Computed values

Ca3Sc2S5 (C2/m, No. 12)
functional: r2SCAN+rVV10
formation energy from the elements: -2.3 eV atom⁻¹

CuGaCl4 (P-42c), temperature: 300
functional: Boltzmann equation in r2SCAN+U+rVV10
Tr(κph)/3 at 300 K from the phonon Boltzmann equation at the r2SCAN+U level: 0.75 W/m·K
lowest directional κL at 300 K (r2SCAN+U, phonon BTE): 0.66 W/m·K
ratio of maximum to minimum directional lattice thermal conductivity at 300 K from the Boltzmann transport equation with r2SCAN+U: 1.45
r2SCAN+U BTE mode-averaged phonon linewidth normalized by frequency at 300 K: 5.88 %
wave-like tunneling fraction of the lattice thermal conductivity at 300 K from the Boltzmann transport equation with r2SCAN+U: 18.20 %

Al2GeTe (I-42d, No. 122)
functional: r2SCANh
ε∞: 9.57
lowest zone-centre optical mode frequency: 79 cm^-1
highest Γ-point phonon frequency including LO–TO splitting: 407 cm^-1

Sr3La2Bi2Sc2O7 (I4/mmm)
functional: r2SCAN meta-GGA
compression modulus: 76 GPa

BiIn2Te4 (I4/m, No. 87)
functional: r2SCAN+rVV10
lowest optic-mode frequency ω_opt,min: -19 cm^-1

orthorhombic-I hafnium oxide, temperature: 300
functional: Boltzmann equation in r2SCAN
direction-averaged lattice contribution to the thermal conductivity at 300 K from Boltzmann transport theory at the r2SCAN level: 14.60 W/m·K
r2SCAN phonon thermal conductivity κph in the direction of poorest heat conduction at 300 K: 13.3 W/m·K
r2SCAN Boltzmann-transport lattice thermal conductivity anisotropy (highest/lowest direction) at 300 K: 1.17
average phonon linewidth-to-frequency ratio at 300 K from the Boltzmann transport equation with r2SCAN: 1.40 %
fraction of the phonon thermal conductivity carried by interband tunneling at 300 K (r2SCAN BTE): 3.56 %
experiment: HfO2 (phase not stated): thermal conductivity = 1.1 W/(m K) (298 K)

Sr3Ga2As4 (C2/c, No. 15)
functional: r2SCANh, of the electrons alone, at long wavelengths
linear birefringence: 0.208
n: 2.943

CuNi4O5 (Cmcm, No. 63)
functional: r2SCAN+U
saturation magnetization: 0.00 T
energy gain of the FM state over the most stable alternative spin configuration: -103 meV per magnetic atom